Simulation summary

At the DFT (PBE) level, CaF2 (Pmc21) shows a static dielectric constant ε$_{0}$ of 9. In the lab, CaF2 (Fm-3m) shows a static permittivity of 6.85 (audio frequency).

According to DFT (r2SCAN), LiAgF$_{2}$ (R-3m, rhombohedral) (uniaxial strain ε = -3% along [1-100]) has a static dielectric constant ε$_{0}$ of 8.

According to PBE+D3(BJ), tetragonal AgI (remark: doubtful) has a static dielectric constant ε$_{0}$ of 9. Experiment gives AgI (sphalerite, F-43m) a static permittivity of 10.

According to DFT (PBEsol), Cs$_{4}$HfGeCl$_{12}$ (R-3m, rhombohedral) has a static dielectric constant ε$_{0}$ of 6.

According to DFT (PBE), BC$_{2}$N (Pmm2, orthorhombic) (uniaxial strain ε = +4.5% along [010]) has a static dielectric constant ε$_{0}$ of 8.

At the DFT (r2SCAN) level, ordered Sn$_{0.25}$Si$_{0.75}$C (P-43m, cubic) (uniaxial strain ε = -0.8% along [111]) shows a static dielectric constant ε$_{0}$ of 11.

At the DFT (PBEsol) level, MgZnTe2 (P3m1) (+4.5% biaxial strain in the (11-20) plane) (remark: doubtful) shows a static dielectric constant ε$_{0}$ of 11.

According to DFT (PBEsol), Ga2AlN3 (Imm2) has a static dielectric constant ε$_{0}$ of 10.

According to DFT (PBE), α-CsCl (Pm-3m, cubic) (+0.5% (001) biaxial strain) has a static dielectric constant ε$_{0}$ of 10. Measurements on unstrained CsCl (Pm-3m) find a static permittivity of 7.2 (infrared reflectivity oscillator fit).

According to DFT (r2SCAN), ordered Mg$_{0.5}$Zn$_{0.5}$O (C2/m, monoclinic) (uniaxial strain ε = +1% along [010]) has a static dielectric constant ε$_{0}$ of 16.

According to DFT (PBEsol), ordered Sn$_{0.5}$GeSi$_{1.5}$N$_{4}$ (Pm, monoclinic) has a static dielectric constant ε$_{0}$ of 11.

According to DFT (PBEsol), Ga$_{2}$BP$_{3}$ (Imm2, orthorhombic) (remark: doubtful) has a static dielectric constant ε$_{0}$ of 12.

At the DFT-LDA level, ordered Mg$_{0.75}$Zn$_{0.25}$Se (P3m1, trigonal) shows a static dielectric constant ε$_{0}$ of 8.

At the DFT (PBEsol) level, Al3GaN4 (Pm-3m) (+2.25% biaxial strain in the (001) plane) shows a static dielectric constant ε$_{0}$ of 31.

At the DFT (PBEsol) level, LiSbO$_{3}$ (R-3, rhombohedral) shows a static dielectric constant ε$_{0}$ of 11.

At the DFT (PBE) level, ordered Mg$_{0.75}$Zn$_{0.25}$O (Cm, monoclinic) shows a static dielectric constant ε$_{0}$ of 7.